## KAuICl [R3m, #160]
DFT (r2SCAN) results
mean electron effective mass: 0.58 electron masses